TM predicts that Bi substituting for S (next to 4 Cd) in CdHgS2 (space group P3m1) (1 in 16) (remark: doubtful: the moment doesn't fit the electron count, so bands are partly filled on this k-mesh) has a computed ε(lowest unoccupied) − ε(highest occupied) of 0.000 eV. r2SCAN meta-GGA gives the (010) Y₃C surface (space group Immm) (7.4 Å film) a work function Φ of 2.6 eV. r2SCAN+rVV10 predicts that Pt replacing Cu in MgCu₄Bi (space group F4̄3m) (1 in 16) has a mean density of states in a window of roughly ±0.4 eV centred on EF of 0.316 states/eV per atom. DFT (PBEsol) gives the (100) MgZnO₂ surface (space group P4/nmm) (9.0 Å film) a computed VBM–CBM gap of 0.9 eV. Experimentally, Mg0.5Zn0.5O (alloy) has a band gap of 4.5 eV (film, metastable solid solution). r2SCAN meta-GGA predicts that Sn₃Ge₁₂Si (space group P3m1) has an a of 4.115 angstrom and a c of 27.10 angstrom. DD-r2SCANH gives a neutral vacant Zn site (site 4 of 7) in CdZn₇S₆Se₂ (space group P3m1) (48-atom cell) (remark: doubtful: differences from other cells or methods may come from unequal k-meshes, smearings or other settings) a total magnetic moment per cell of 0.000 Bohr magnetons and a maximum local spin moment of 0.000 Bohr magnetons. r2SCAN meta-GGA predicts that Sc substituting for Zr in ZrPdAg (space group P4/nmm) (1 in 8) has a mean density of states in a window of roughly ±0.4 eV centred on EF of 0.656 states/eV per atom. HISS gives the (100) surface of Mg4AgCu (space group I422) (9.7 Å film) (remark: doubtful) a mean density of states in a window of roughly ±0.2 eV centred on EF of 0.334 states/eV per atom. r2SCAN meta-GGA gives Li replacing Si in ZrNi₂Si₂ (space group I4/mmm) (1 in 10) an a of 3.748 angstrom, a c of 9.645 angstrom, a mean distance between the dopant and its 5 nearest neighbours of 2.278 angstrom and a relative change in volume per atom of -0.065 %. HSE06 hybrid DFT gives a (110)-oriented film of Co₂PtAl₃ (about 8 Å thick (on the ordered crystal's own axes), with Ru for the outermost Al) a net spin moment of 1.0 μ_B/atom. EAM (force field) gives Pd3Cu3Au2 (space group Cmmm) an incompressibility of 153 GPa. DFT-LDA gives UFe2Si2 (space group I4/mmm) a mean density of states in a window of roughly ±0.2 eV centred on EF of 0.916 states/eV per atom, a spin polarisation of the electronic states near the Fermi level of -3.17 % and a maximum local spin moment of 0.133 Bohr magnetons. r2SCAN+D3(BJ) gives VMo2 (space group Cmcm) a ΔEf of -0.1 eV atom⁻¹. r2SCAN meta-GGA predicts that the (100) Ag₅F₄Br surface (space group I4/m) (11.7 Å film) has an electron affinity χ of 5.0 eV. HSE06 hybrid DFT gives Zn₂GeSiN₄ (space group I4̄2m) a computed widest gap in the density of states around EF of 3.274 eV and a computed ε(lowest unoccupied) − ε(highest occupied) of 3.274 eV. DFT (PBEsol) predicts that the (001) surface of YGaF6 (space group Fm-3m) (8.1 Å film) has a surface formation energy of 0.6 J/m^2.